DFT results

SevenNet-l3i5 (machine-learned potential) gives Nb5MoC3N3 (P3m1, #156) a ΔEf of -0.62 eV/atom.
DFT (LDA) gives a 2D form of SnMoS4 a ΔEf of -0.43 eV/atom.
LAK predicts that HgTl2Te4 (I-4, #82) (remark: doubtful: it includes the strain energy of another functional's geometry) has a ΔEf of -0.05 eV/atom.
DFT (PBEsol) predicts that Sc2Se2Te (I-4m2, #119) has a ΔEf of -1.30 eV/atom.
optB88-vdW gives BiVSe4 (P-6m2, #187) (remark: doubtful: it includes the strain energy of another functional's geometry) a ΔEf of -0.24 eV/atom.
DFT (PBE) predicts that Li2FeP2S6 (P312) (remark: doubtful: it includes the strain energy of another functional's geometry) has a ΔEf of -0.57 eV/atom.
DFT (PBE) gives HfVN2 (P4/mmm) (remark: not the ground state) a ΔEf of -1.32 eV/atom.
PBE+D3(BJ) gives ScAlTe3 (P3m1, #156) a ΔEf of -0.57 eV/atom.
PBEsol+D3(BJ) gives InGaAlSb3 (P3m1, #156) (remark: doubtful: it includes the strain energy of another functional's geometry) a ΔEf of -0.01 eV/atom.
SevenNet-l3i5 (machine-learned potential) gives FePd3B2 (Fmm2) (remark: not the ground state) a ΔEf of -0.12 eV/atom.
DFT (PBE) gives HfZr2SnO8 (Pmm2) (remark: doubtful: it includes the strain energy of another functional's geometry) a ΔEf of -2.92 eV/atom.
DFT (PBE) gives La2NiAlO6 (P4/mmm) a ΔEf of -2.73 eV/atom.
revPBE gives epsilon-cobalt monosilicide a ΔEf of -0.55 eV/atom. When it is measured, the formation enthalpy is -24 kcal/mol (FeSi type).
DFT (PBE) predicts that PbGe9 (Imm2, #44) has a ΔEf of 0.07 eV/atom.
MS2 predicts that lithium yttrium bromide (Fm-3m, #225) (remark: doubtful: it includes the strain energy of another functional's geometry) has a ΔEf of -1.58 eV/atom.
DFT (PBEsol) gives LaYSc2O6 (Pm) (remark: doubtful: it includes the strain energy of another functional's geometry) a ΔEf of -3.67 eV/atom.
DFT (r2SCAN) gives GeAs2S2Te2 (Cm, #8) a ΔEf of 0.00 eV/atom.
DFT (r2SCAN) gives InSnTe2 (P4/mmm) a ΔEf of -0.31 eV/atom.
PBE+U gives Ag2HgV2O7 (P-42_1m, #113) a ΔEf of -1.48 eV/atom.
DFT (PBEsol) predicts that Ga2AlAs2Sb (P3m1, #156) has a ΔEf of -0.25 eV/atom.
DFT (PBEsol) gives Zr4HfS10 (Immm, #71) a ΔEf of -1.35 eV/atom.
DFT (r2SCAN) gives FePb2TaO6 (Pmm2, #25) (remark: doubtful: it includes the strain energy of another functional's geometry) a ΔEf of -2.07 eV/atom.
PBE+U gives V2Rh4O9 (Pbam, #55) a ΔEf of -1.34 eV/atom.
DFT (PBE) gives ZrWPBr (Pmm2, #25) a ΔEf of -0.41 eV/atom.